Computed values

| compound | system | method | remark | result |
|---|---|---|---|---|
| amorphous phase of In-Ga-Zn-O with 1:1:2 cation stoichiometry | O atom (neighbours Ga at 1.82 Å (which has 4 O), Ga at 1.86 Å (4 O), Ga at 2.26 Å (6 O); 3.68 Å from the defect) at an O vacancy holding one H (charge +1; as H on metal; the missing O was bonded to 1 In and 2 Zn; nearest metals Zn at 1.8 Å, In at 2.0 Å, Zn at 2.8 Å, Zn at 2.9 Å and Zn at 3.0 Å) | LAK on r2SCAN geometries | such values missed their lab check; a learned potential made the glass | ¹⁷O quadrupole coupling C_Q (eQV_zz/h) 5.07 MHz; quadrupole asymmetry parameter η 0.55 |
| gas-phase reaction GaH2Cl → GaHCl + H | - | a collision-limit estimate on PBE0-D3(BJ) | not checked against measurements | log10(k∞,max/s⁻¹) at 200 °C -17.7; log10(k∞,max/s⁻¹) at 300 °C -11.7; log10(k∞,max/s⁻¹) at 400 °C -7.4 |
| rutile SnO2 | Al substitutional on Sn (Al_Sn), most stable configuration of each charge state | DD-r2SCAN | not checked against measurements | relaxation volume in charge state -1 with the Fermi level at the valence band maximum -7.1 Å³; relaxation volume (charge state -1, electron reservoir at the CBM) -15.7 Å³; ∂E^f/∂ε_biax, (001) plane, tensile ε > 0, q = -1, E_F = VBM 83 meV/%; rate of change of formation energy with axial tensile strain, stress applied along [100] only, charge -1, electron chemical potential at the valence band maximum 16 meV/% |
| amorphous phase of In-Ga-Zn-O with 1:1:4 cation stoichiometry | O atom (bonded to 1 In and 2 Zn; 3.91 Å from the defect) at interstitial H (charge -1; as a hydroxyl; nearest metals Zn at 2.3 Å, In at 2.6 Å, Ga at 2.7 Å, In at 2.8 Å and Ga at 2.8 Å) | r2SCAN | not checked against measurements; a learned potential made the glass; it may ionize in a larger cell; metals trap two of the electrons, and in HSE06 such forms are almost never as stable as charge +1; without the cell's charged background, about 0.2 eV higher per unit of positive charge; with the core hole its sign may differ | initial-state oxygen 1s core-electron binding energy minus its mean value in the film without defects -0.42 eV; O 1s binding energy shift without final-state effects, relative to the same atom in the absence of the defect -0.27 eV |
| VCl4 + SiH3 → VCl3 + SiH3Cl (abstraction, gas phase) | - | ωB97X-D3(BJ) | - | interatomic distance R(Si-Cl) of the newly created bond in the second product 2.05 Å; Si–Cl Mayer bond order in the second product (new bond) 1.13; net charge on Si in the second product from Hirshfeld population analysis 0.34 e |
| Ge (Fd-3m) with Ga on 1.56% of the Ge sites (6.8×10²⁰ cm⁻³) | periodic array of neutral dopants, at the undoped r2SCAN lattice, no spin-orbit coupling, conduction band edge taken at L | LAK on r2SCAN geometries | the same calculation in HSE06 missed its lab check | theoretical shift in band-gap energy when the undoped host is given as many holes, balanced by a uniform negative background charge 0.003 eV; blue shift of the absorption edge of the undoped host at the same hole concentration in jellium 0.592 eV; m*_opt (undoped host + jellium, same hole concentration) 0.297 m₀; unscreened plasma energy of the undoped host at the same hole concentration with a jellium background 1.78 eV |
| OH-terminated amorphous SiO2 (4.1 OH nm⁻²) | (cyclopentadienyl)tris(dimethylamido)hafnium adsorbed on a full inhibitor layer of butyl(dimethylamino)dimethylsilane (bound by SiMe2(nBu)(NMe2) + H* → SiC6H15* + C2H7N; 2.1 per nm²), slab cell with a surface area of 1.45 nm² | transition-state theory on r2SCAN+rVV10 | not checked against measurements; one patch of a glass that a learned potential made; the slab has a lower form; with estimated vibrations | Arrhenius E_a for molecular desorption at 250 °C 0.65 eV; log10 of the pre-exponential factor for molecular desorption in s⁻¹ at 250 °C 19.1; log10[k_des,mol (s⁻¹)] at 150 °C 11.4; log10[k_des,mol (s⁻¹)] at 250 °C 12.9 |
| bare W(110) surface | reaction Hf(NMe2)4 → C8H23HfN4* + H* (by C-H scission; Hf(NMe2)4 = tetrakis(dimethylamido)hafnium) at a full inhibitor layer of (dimethylamino)trimethylsilane (bound by SiMe3(NMe2) → SiC5H14N* + ½ H2; 2.0 per nm²), slab cell with a surface area of 1.48 nm² | r2SCAN+rVV10 | an unconfirmed saddle; the inhibitors move aside, over an unknown barrier | q_Bader of the reacting C atom at the transition state 0.32 e; q_Bader of the reacting H atom at the transition state -0.27 e |
| single Ru adatom on the Ta(110) surface alloy with 25 at.% Si in the outermost layer | - | transition-state theory on r2SCAN+rVV10 | not checked against measurements; the added element's arrangement is assumed; the prefactor is assumed, and may be tenfold off | exchange frequency per pathway with a surface atom at 25 °C 1.2 s⁻¹; exchange frequency per pathway with a surface atom at 100 °C 410 s⁻¹; exchange frequency per pathway with a surface atom at 250 °C 300000 s⁻¹; exchange frequency per pathway with a surface atom at 400 °C 1.2e+07 s⁻¹ |
| aqueous VO(OH)2-OVO(OH)2 + HCl reaction (V–O cleavage, V2O5 cluster model) | microsolvated by 3 additional H2O, c(preassociated etchant) = 1 mol/L, entering ligand first adds to the metal center | PBE0-D3(BJ)/SMD//B3LYP-D4 | this method missed its lab check; the metal has fewer neighbors than in many solids, so may react far more easily than its film; the metal may hold too few waters; ωB97M-V's barriers on metals are below measured ones; forms with a further bridge, which can be much lower, were left out | Gibbs free energy barrier at 25 °C (largest rise from the reactants or any preceding minimum) 60.8 kJ mol⁻¹; common logarithm of the transition-state theory (TST) rate per bond per second with 1 molar pre-associated etchant at 25 °C 2.1 |
| OH-terminated amorphous HfO2 (6.7 OH nm⁻²) | bis(cyclopentadienyl)dimethylhafnium adsorbed, slab cell with a surface area of 1.19 nm² | transition-state theory on r2SCAN+rVV10 | not checked against measurements; one patch of a glass that a learned potential made | Arrhenius E_a for molecular desorption at 250 °C 1.10 eV; log10 of the pre-exponential factor for molecular desorption in s⁻¹ at 250 °C 17.8; log10[k_des,mol (s⁻¹)] at 150 °C 4.6; log10[k_des,mol (s⁻¹)] at 250 °C 7.1; log10[k_des,mol (s⁻¹)] at 350 °C 8.8; log10[k_des,mol (s⁻¹)] at 450 °C 10.0 |
| an adlayer of CO on Mo(111) | 1.2 nm² cell | rev-vdW-DF2 | - | mean adsorption energy (per adsorbate, negative for favorable adsorption) at a surface density of 0.8 nm⁻² -2.03 eV; mean adsorption energy (per adsorbate, negative for favorable adsorption) at a surface density of 3.3 nm⁻² -2.18 eV; mean adsorption energy (per adsorbate, negative for favorable adsorption) at a surface density of 5.8 nm⁻² -2.18 eV; mean adsorption energy (per adsorbate, negative for favorable adsorption) at a surface density of 7.5 nm⁻² -2.09 eV; mean adsorption energy (per adsorbate, negative for favorable adsorption) at a surface density of 9.2 nm⁻² -1.97 eV; mean adsorption energy (per adsorbate, negative for favorable adsorption) at a surface density of 11.6 nm⁻² -1.76 eV |
| gaseous NbF2 | name: niobium difluoride | ωB97M-V//ωB97X-D3(BJ) | - | contribution of niobium 5s atomic orbitals to the molecular orbital holding the excess electron in the relaxed anion 76 %; contribution of niobium 4d atomic orbitals to the molecular orbital holding the excess electron in the relaxed anion 23 %; RMS orbital radius of the additional electron in the relaxed negative ion 2.4 Å |
| 5-layer stack of MoS2 in AbA CaC AcA BaB AbA stacking | site order: bottom to top, uppercase = anion | HSE06 on r2SCAN+rVV10 geometries | not checked against measurements | energy of the valence band top at the Gamma point measured from the vacuum level above -5.719 eV; fraction of the VBM probability density in layer 1 from the bottom 10 %; fraction of the VBM probability density in layer 2 from the bottom 34 %; fraction of the VBM probability density in layer 3 from the bottom 36 %; fraction of the VBM probability density in layer 4 from the bottom 17 %; fraction of the VBM probability density in layer 5 from the bottom 2 % |
| silver substituted for silicon at the (110) twin boundary in MnP-structured NiSi | 1.47 at/nm² of solute | PBEsol | not checked against measurements | energy of segregation from the same kind of site in bulk NiSi to the most stable site (negative if bound) -0.52 eV |
| the gas-phase dissociation Al(vinyl)2 → Al(vinyl) + C2H3 | - | r2SCAN-D4//ωB97X-D3(BJ) | not checked against measurements | bond strength (BDE, 0 K) 2.34 eV |